When initially bare Si(111), with adatoms and rest atoms (2×2), after adsorbing 2.6 I per nm² (1.53 nm² cell) is calculated with r²SCAN+rVV10 (remark: a rebuilt layer, which a real surface needn't reach; from a provisional projection), the mean I-Si ICOHP (added I bonded to 1 Si) is -5.26 eV and the mean I-Si bond order ICOBI (added I bonded to 1 Si) is 0.93. We ran ωB97M-V//r²SCAN+rVV10 on CoCp2 adsorbed on hydroxylated β-Ga2O3(010), with 5.8 terminal OH and 5.8 bridging OH per nm² (adsorbed without dissociation, 0.73/nm²) (remark: not checked against measurements) and found that its adsorption energy (negative if bound) is -0.94 eV. We ran binary-encounter-Bethe (BEB) theory on Hartree-Fock orbitals with an ωB97M-V threshold on gaseous GaH3(py) (name: trihydrido(pyridine)gallium) (remark: this method missed its lab check) and found that its peak total electron-impact ionization cross section is 15.6 Å². We ran DD-r²SCAN on a phosphorus-for-oxygen substitution in ZnO (net magnetization 1 μB (q = +4), 0 μB (q = +3)) (remark: it has rearranged away from the named sites; one charge is never the lowest (negative U); the same atoms are lower as another defect; an unsure charge correction; such values missed their lab check) and found that its vertical emission energy if radiative (electron capture at charge +4) is 0.81 eV, its vertical photoionization energy (electron release from charge +3) is 3.14 eV, its vertical emission energy if radiative (hole capture at charge +3) is 0.21 eV and its vertical photoionization energy (hole release from charge +4) is 2.54 eV.